Calculated properties

[MACE-MPA-0 (machine-learned potential)] Cs2TcBr6 (cesium technetium bromide) (space group Fm-3m), (110) face, 11.1 Å thick layer: surface energy = 0.07 J m-2
[PBEsol+DMFT] Y2NiP (yttrium nickel phosphide) (space group Amm2): computed bandgap = 0.00 eV
[DFT (r2SCAN)] ordered Mg0.6Hg0.4Se (space group I-4m2): enthalpy of formation = -0.97 eV atom⁻¹
[BLYP] CaRu2O6 (calcium ruthenium oxide) (space group P-31m), neutral oxygen vacancy (V_O), 27 atoms/cell (remark: doubtful): total spin magnetic moment of the cell = 0.107 μ_B, max. atomic spin moment ms = 0.583 μ_B
[PET-OMat-S (machine-learned potential)] MgZn2WN4 (magnesium zinc tungsten nitride) (space group I-42m): V/N = 12.8 Å³ per atom
[TASK] intermetallic Rh3Pt (space group P4/mmm), (110) face, 7.6 Å thick layer: workfunction = 4.88 eV
[DFT (PBEsol)] intermetallic HfMoGa6 (space group P4/mmm), neutral hafnium antisite on the gallium site (Hf_Ga) (next to 8 Ga and 4 Hf), 32 atoms/cell: density of states within about 0.4 eV of the Fermi energy = 0.448 states/eV per atom
[DFT (r2SCAN)] Sc3Hf2N4 (scandium hafnium nitride) (space group C2/m), (001) face, 6.7 Å thick layer: average nearest-neighbor distance = 2.149 Å, z_max − z_min of the slab's atomic positions = 5.120 Å, shortest interatomic distance = 2.074 Å
[DFT (PBEsol)] intermetallic Ag3CuCo2Sn2 (space group R-3m), zinc-on-copper substitution (Zn_Cu), site fraction 1/4 (remark: doubtful): DOS spin polarization near EF = -6.53 %, total spin magnetic moment of the cell = 0.759 μ_B, max. atomic spin moment ms = 0.130 μ_B
[hybrid DFT (HSE06)] Co5NiGa6 (space group Cmmm), (010) surface, 12.0 Å film (remark: doubtful): workfunction = 4.51 eV
[HSE12s] intermetallic NbWIr3Co3 (space group Amm2), zinc-on-cobalt substitution (Zn_Co) (site 2 of 2), site fraction 1/12: density of states within about 0.4 eV of the Fermi energy = 0.374 states/eV per atom, DOS spin polarization near EF = 8.74 %, total spin magnetic moment of the cell = 20.57 μ_B, max. atomic spin moment ms = 2.347 μ_B
[SOGGA] intermetallic Zr2Pd3NiAl2 (space group P3m1), (11-20) face, 10.5 Å thick layer: computed bandgap = 0.00 eV
[DFT (PBEsol)] intermetallic Ag12In6Sn (space group R-3), neutral tin antisite on the silver site (Sn_Ag) (10-fold site), 38 atoms per supercell, pure elements as reference: formation energy E_f = 0.08 eV
[DFT (PBEsol)] CeO (cerium oxide) (space group Fm-3m), neutral interstitial hydrogen atom (H_i), 32 atoms/cell: density of states within about 0.4 eV of the Fermi energy = 2.458 states/eV per atom
[HSE06+D3] HfSn2Se6 (hafnium tin selenide) (space group P-31m), atomically thin sheet, layer count 3: computed minimum direct band gap = 1.235 eV
[SevenNet-l3i5 (machine-learned potential)] BaPbHfZrO6 (space group F-43m): enthalpy of mixing ΔH_mix from the Fm-3m end members BaPbHf2O6 and BaPbZr2O6 = -1.358 meV per atom
[r²SCAN+rVV10] MnC6N6H8O2 (space group C2/m): a-axis lattice constant = 12.05 Å, lattice parameter b = 7.484 Å, c lattice constant = 6.433 Å
[hybrid DFT (HSE06)] Hf3Rh3Ni2B (hafnium rhodium nickel boride) (space group P-62m), neutral nickel antisite on the hafnium site (Ni_Hf), 27 atoms/cell: density of states within about 0.4 eV of the Fermi energy = 0.302 states/eV per atom
[r²SCAN+D3(BJ)] MgCdSTe (space group I212121), arsenic-on-sulfur substitution (As_S), site fraction 1/8: total spin magnetic moment of the cell = 1 μ_B, max. atomic spin moment ms = 0.413 μ_B
[EV93] D019 MoIr3, indium-on-molybdenum substitution (In_Mo), 16.7% In substitution: density of states within about 0.4 eV of the Fermi energy = 0.530 states/eV per atom
[PET-OMat-S (machine-learned potential)] Pb3S2I2 (space group C2/m): shear modulus (VRH average) = 6.47 GPa, polycrystalline Young's modulus (Hill) = 16.90 GPa, ν (Hill average) = 0.307, vL (polycrystal) = 1.954 km s⁻¹, aggregate shear-wave velocity VS = 1.031 km s⁻¹, elastic Debye temperature θD = 103.3 K
[HISS] intermetallic Pt4Pd5Zn4, (110) slab, film thickness ~14 Å, plane indexed on the ordered lattice: density of states within about 0.2 eV of the Fermi energy = 0.360 states/eV per atom
[PET-MAD-S 1.6 (machine-learned potential)] La3RhSe2 (lanthanum rhodium selenide) (space group I4/mmm), (001) face, 8.9 Å thick layer: surface energy = 0.46 J m-2
[r²SCAN+rVV10] Ti2Fe3Sb2 (titanium iron antimonide) (space group R3m), (11-20) face, 6.3 Å thick layer: ionization energy = 4.28 eV